Simulation summary

With GGA-PBEsol, we obtain for InCu4Mg (space group F-43m, cubic) a density of 7.75 g/cm3 and a D(EF) of 0.45 per eV per atom.

With r2SCANh, we obtain for SrCu16Hg7Ge8S32 (space group Cm) a density of 5.32 g/cm3 and an energy relative to the most stable decomposition products of 14 meV/atom.

With r2SCAN+rVV10, we obtain for Mo2ZrO8 (space group P-3m1, trigonal) a density of 4.07 g/cm3, an energy relative to the most stable decomposition products of 33 meV/atom and an E_coh of 6.24 eV per atom. Experimentally, Mo2ZrO8 (phase not stated) has a density of 3.9 g/cm³.

Calculations on RhGe15Te8Se8 (space group P1) with r²SCAN yield a density of 5.81 g/cm3, an energy relative to the most stable decomposition products of 120 meV/atom and an E_coh of 3.27 eV per atom.

Calculations on NiTlS (space group I41/a, tetragonal) with DFT-LDA yield a density of 9.22 g/cm3, an energy relative to the most stable decomposition products of 60 meV/atom and a D(EF) of 0.81 per eV per atom.

Calculations on Ga8Te12Se3 (space group C2/c, monoclinic) with r2SCAN+rVV10 yield a density of 5.72 g/cm3, an energy relative to the most stable decomposition products of -8 meV/atom and an E_coh of 3.13 eV per atom.

Calculations on NbFeTe3 (space group P21/m, monoclinic) with r²SCAN yield a density of 6.23 g/cm3, an energy relative to the most stable decomposition products of 4 meV/atom and an E_coh of 3.96 eV per atom.

With r2SCAN+rVV10, we obtain for AlSbI6 (space group C2/m, monoclinic) a density of 4.48 g/cm3, an energy relative to the most stable decomposition products of 5 meV/atom and an E_coh of 2.45 eV per atom. Experiment gives AlSbI6 (monoclinic) a density of 4.39 g/cm³ (calculated from X-ray cell).

With r²SCAN, we obtain for GaNa3S3 (space group P21/c, monoclinic) a density of 2.51 g/cm3, an energy relative to the most stable decomposition products of -1 meV/atom and an E_coh of 3.36 eV per atom.

With r²SCAN, we obtain for NiBe8Ge3Si4P16 (space group I-4) a density of 2.94 g/cm3, an energy relative to the most stable decomposition products of 63 meV/atom and an E_coh of 4.08 eV per atom.

With r²SCAN, we obtain for SnIn2ZnN4 (space group I-42m, tetragonal) a density of 6.71 g/cm3, an energy relative to the most stable decomposition products of 20 meV/atom and an E_coh of 3.66 eV per atom.

With r²SCAN, we obtain for ZrAs2 (space group Pnma) a density of 6.95 g/cm3, an energy relative to the most stable decomposition products of -72 meV/atom, an E_coh of 4.76 eV per atom and a D(EF) of 0.12 per eV per atom.

Calculations on AgIn3P2Te2 (space group Cm) with r²SCAN yield a density of 5.39 g/cm3, an energy relative to the most stable decomposition products of 49 meV/atom and an E_coh of 3.00 eV per atom.

Calculations on Ir3Fe5 (space group Cmmm, orthorhombic) with r²SCAN yield a density of 13.47 g/cm3, an energy relative to the most stable decomposition products of 10 meV/atom, an E_coh of 5.75 eV per atom and a D(EF) of 0.30 per eV per atom.

With r²SCAN, we obtain for Ti8O (space group P-3m1, trigonal) a density of 4.68 g/cm3, an energy relative to the most stable decomposition products of 14 meV/atom, an E_coh of 5.14 eV per atom and a D(EF) of 0.64 per eV per atom.

Calculations on Al2Ti5C3 (space group R-3m, rhombohedral) with GGA-PBEsol yield a density of 4.24 g/cm3, an energy relative to the most stable decomposition products of 0 meV/atom and a D(EF) of 0.32 per eV per atom.